| crystal | symmetry | system | functional | remark | substitutional energy [eV] |
|---|---|---|---|---|---|
| alpha-zinc phosphide | P42/nmc, #137 | W_Zn defect (site 1 of 3), site fraction 1/24 | PET-MAD-S 1.6 (machine-learned potential) | - | 2.44 |
| Ga5Al3AsSb7 | Pmm2, #25 | Sn_Al defect (site 2 of 3), site fraction 1/6 | DFT-HSE06 | doubtful: it includes the strain energy of another functional's geometry | 1.40 |
| LaTaN2O | Fmm2, #42 | P_N defect (6-fold site), site fraction 1/16 | PET-OMAD-S (machine-learned potential) | - | 1.47 |
| InAl5N5As | P3m1, #156 | Si_In defect, site fraction 1/4 | DFT-r2SCAN | - | -2.66 |
| NiAs-type CuSn | - | Re-for-Sn substitution, 1 out of 16 | LAK | doubtful: it includes the strain energy of another functional's geometry | 3.40 |
| Na2AcYSe4 | P2/m, #10 | Pb_Na defect (site 1 of 2), site fraction 1/8 | PET-MAD-S 1.6 (machine-learned potential) | - | 2.13 |
| Hf2Zr2NbS10 | P3m1 | P substituting for S (site 4 of 10), 1 in 30 | rMS-RPBEl | doubtful: it includes the strain energy of another functional's geometry | 2.76 |
| SrCu2O2 | Fddd, #70 | Se_Cu defect, site fraction 1/12 | mBEEF | doubtful: it includes the strain energy of another functional's geometry | 0.80 |
| In5N2As3 | Cm, #8 | S_N defect, site fraction 1/6 | PET-OMat-S (machine-learned potential) | - | -1.83 |
| TaW6Mo | P4/mmm, #123 | Nb_Ta defect, site fraction 1/4 | r2SCAN+SOC | - | 0.18 |
| RbCu2VS4 | Ama2 | K substituting for Rb, 1 in 4 | PET-OMat-S (machine-learned potential) | - | 0.11 |
| stannite copper cadmium tin sulfide | I-42m, #121 | vanadium incorporated on the Cd sublattice, site fraction 1/4 | PET-OMat-S (machine-learned potential) | - | 0.18 |
| Ta5NbC6 | P-3m1, #164 | Hf_Nb defect, site fraction 1/4 | DFT-PBEsol | - | -0.87 |
| MgPd7Te2 | Fmmm, #69 | I_Te defect, site fraction 1/6 | SevenNet-0 (machine-learned potential) | - | 1.33 |
| Ni4Al | C2/m | Si substituting for Al, 1 in 6 | DFT-PBEsol | - | -0.25 |
| CdGaNO | Pca21 | In substituting for Ga, 1 in 8 | r2SCAN+rVV10 | - | 1.38 |
| Pt7Al | Fm-3m, #225 | Hg_Al defect, site fraction 1/4 | optB86b-vdW | doubtful: it includes the strain energy of another functional's geometry | 2.40 |
| PtSSe | R-3m, #166 | vanadium incorporated on the Pt sublattice, site fraction 1/8 | r2SCAN+rVV10 | doubtful: it includes the strain energy of another functional's geometry | -0.93 |
| W2Mo2S7Te | Pm, #6 | I_Te defect, site fraction 1/4 | HSE06+D3(BJ) | doubtful: it includes the strain energy of another functional's geometry | 1.13 |
| HfFe4Pt | F-43m, #216 | Ti_Hf defect, site fraction 1/4 | PET-OMat-S (machine-learned potential) | - | 0.26 |
| V4ZnGeC2 | P-6m2, #187 | B_C defect, site fraction 1/8 | SevenNet-0 (machine-learned potential) | - | 0.54 |
| Mg7In | Fm-3m, #225 | Pb_In defect, site fraction 1/8 | DFT-PBEsol | doubtful | 0.09 |
| bismuth dioxide | P-1, #2 | Re_Bi defect (6-fold site), site fraction 1/12 | rMS-RPBEl | doubtful: it includes the strain energy of another functional's geometry | -3.16 |
| Sc3Se | Pnma, #62 | In_Sc defect (14-fold site), site fraction 1/24 | rev-vdW-DF2 | doubtful: it includes the strain energy of another functional's geometry | -0.04 |
| La5Sn3O | P63/mcm, #193 | Si_Sn defect, site fraction 1/12 | DFT-r2SCAN | doubtful: it includes the strain energy of another functional's geometry | 0.55 |
| In6NPSb4 | Pmm2, #25 | Sn_Sb defect (site 1 of 2), site fraction 1/8 | DFT-r2SCAN | - | 0.79 |
| B2 cobalt aluminide | Pm-3m, #221 | Sb_Co defect, site fraction 1/16 | DFT-PBEsol | doubtful: two programs disagree under PBEsol | 4.50 |
| Cd5Zn2Se7 | R3m, #160 | Bi_Se defect (site 3 of 7), site fraction 1/21 | DFT-PBEsol | doubtful: this method may have relaxed the cell to another structure than the given one | 2.42 |
| MgCu2In | P63/mmc, #194 | Ag_Cu defect, site fraction 1/12 | optB88-vdW | doubtful: it includes the strain energy of another functional's geometry | 0.04 |
| Hf3Zr2Se7Te3 | P3m1, #156 | I_Se defect (site 6 of 7), site fraction 1/21 | SevenNet-l3i5 (machine-learned potential) | doubtful: it includes the strain energy of another functional's geometry | 0.53 |
| WAl12 | Im-3, #204 | Cu_Al defect, site fraction 1/48 | DFT-HSE06 | doubtful | 0.58 |
| In5As2Sb3 | Cm, #8 | Si_Sb defect (site 2 of 3), site fraction 1/9 | DFT-PBEsol | doubtful | 0.97 |